| Compound | Symmetry | System | Theory | Remark | Step dipole moment per period (positive if it lowers the work function) [D] |
|---|---|---|---|---|---|
| cobalt | P6_3/mmc | step along the [-12-10] direction, of the type produced by an offcut toward (0001), on the (10-11)-oriented surface, (10-12) vicinal slab, no reconstruction, step height 1 layer, terrace width 5.5 Å, short first interlayer spacing on the terrace, second-lowest-energy step-edge termination (PBEsol), minimum coordination number 7 at Co | RPBE on rescaled PBEsol geometries | such dipoles came out smaller than the few measured ones | 0.109 |
| titanium nitride | Fm-3m | densely packed B-step with triangular microfacets on the Ti termination of the (111) surface, (221) vicinal, 8.6 Å terraces, step height 1 layer, no reconstruction, 2nd-lowest-energy edge termination (PBEsol, midpoint μ), min. CN = 2 at Ti, N deficit 0.33 atoms/period vs bulk + terraces | RPBE on rescaled PBEsol geometries | such dipoles came out smaller than the few measured ones | 0.505 |